{"compound": "Y2Sc5GaN8", "space_group": "C222", "system": "neutral Sc vacancy (site 1 of 4), 32-atom cell", "method": "hybrid DFT (HSE06)", "calculated largest eigenvalue gap in the neighborhood of the Fermi level [eV]": 1.664, "calculated E_LUMO − E_HOMO [eV]": 0.000}
{"compound": "monoclinic aluminium niobate", "space_group": "C2/m, #12", "method": "GW (G₀W₀@r2SCAN)", "calculated largest eigenvalue gap in the neighborhood of the Fermi level [eV]": 5.678, "calculated E_LUMO − E_HOMO [eV]": 5.678}
{"compound": "ordered AlP0.75As0.25", "space_group": "Pmm2, #25", "method": "MS1", "calculated largest eigenvalue gap in the neighborhood of the Fermi level [eV]": 1.849, "calculated E_LUMO − E_HOMO [eV]": 1.849}
{"compound": "HfZrPtS6", "space_group": "P3m1, #156", "system": "As substitutional on S (site 5 of 6), 1 in every 24 substituted", "method": "HISS", "calculated largest eigenvalue gap in the neighborhood of the Fermi level [eV]": 0.735, "calculated E_LUMO − E_HOMO [eV]": 0.735, "net magnetic moment of the simulation cell (spin only) [μB]": 1, "maximum site-projected spin moment [μB]": 0.236}
{"compound": "Si5Ge3Sn2", "space_group": "Imm2", "system": "neutral Ge-on-Sn antisite (next to 2 Ge and 2 Si), 30-atom cell", "method": "r2SCANh", "calculated largest eigenvalue gap in the neighborhood of the Fermi level [eV]": 0.785, "calculated E_LUMO − E_HOMO [eV]": 0.785}
{"compound": "Sc2In3AlN6", "space_group": "Pmm2, #25", "system": "P substitutional on N (site 4 of 6), 1 in every 12 substituted", "method": "hybrid DFT (HSE06)", "calculated largest eigenvalue gap in the neighborhood of the Fermi level [eV]": 1.140, "calculated E_LUMO − E_HOMO [eV]": 1.140}
{"compound": "Ca2SnGeSe4", "space_group": "P2/m", "system": "neutral Se vacancy (next to 3 Ca, 2 Ge and 1 Sn), 32-atom cell", "method": "hybrid DFT (HSE06)", "calculated largest eigenvalue gap in the neighborhood of the Fermi level [eV]": 1.121, "calculated E_LUMO − E_HOMO [eV]": 1.121}
{"compound": "Na2LiCoH6", "space_group": "P-3m1, #164", "system": "neutral interstitial O, 60 atoms per supercell", "method": "hybrid DFT (HSE06)", "calculated largest eigenvalue gap in the neighborhood of the Fermi level [eV]": 4.020, "calculated E_LUMO − E_HOMO [eV]": 4.020}
{"compound": "Mg2ZnSn5O8", "space_group": "Pmm2, #25", "system": "In substitutional on Mg (site 2 of 2), 1 in every 4 substituted", "method": "hybrid DFT (HSE06)", "calculated largest eigenvalue gap in the neighborhood of the Fermi level [eV]": 1.309, "calculated E_LUMO − E_HOMO [eV]": 0.000}
{"compound": "ZrSn3S8", "space_group": "P3m1, #156", "system": "Al substitutional on Sn (site 1 of 3), 1 in every 9 substituted", "method": "HSE06+D3(BJ)", "calculated largest eigenvalue gap in the neighborhood of the Fermi level [eV]": 1.330, "calculated E_LUMO − E_HOMO [eV]": 0.000}
{"compound": "In4GaBAs6", "space_group": "P1, #1", "system": "neutral As vacancy (site 5 of 6), 36 atoms per supercell", "method": "DFT (r2SCAN)", "calculated largest eigenvalue gap in the neighborhood of the Fermi level [eV]": 0.214, "calculated E_LUMO − E_HOMO [eV]": 0.000}
{"compound": "beta-cadmium oxalate", "method": "HISS", "calculated largest eigenvalue gap in the neighborhood of the Fermi level [eV]": 6.174, "calculated E_LUMO − E_HOMO [eV]": 6.174}
{"compound": "AgInSe2O8", "space_group": "C2/m, #12", "system": "N substitutional on O (site 2 of 3), 1 in every 32 substituted", "method": "DFT (r2SCAN)", "remark": "doubtful", "calculated largest eigenvalue gap in the neighborhood of the Fermi level [eV]": 0.850}
{"compound": "SiO2", "space_group": "P1", "system": "Nb substituting for Si (site 2 of 4), 1 in 16", "method": "MS-B86bl", "calculated largest eigenvalue gap in the neighborhood of the Fermi level [eV]": 3.883, "calculated E_LUMO − E_HOMO [eV]": 1.361, "experiment": "undoped SiO2 (hexagonal, P3121): band gap = 8.9 eV (direct)"}
{"compound": "Ag3TiF7", "space_group": "R3m", "system": "Bi substituting for Ti, 1 in 4", "method": "DSH", "calculated largest eigenvalue gap in the neighborhood of the Fermi level [eV]": 3.805, "calculated E_LUMO − E_HOMO [eV]": 1.435, "net magnetic moment of the simulation cell (spin only) [μB]": 1, "maximum site-projected spin moment [μB]": 0.177}
{"compound": "ordered CdS0.75Te0.25", "space_group": "Cm, #8", "system": "Cl substitutional on Te, 1 in every 4 substituted", "method": "hybrid DFT (HSE06)", "calculated largest eigenvalue gap in the neighborhood of the Fermi level [eV]": 0.967, "calculated E_LUMO − E_HOMO [eV]": 0.000}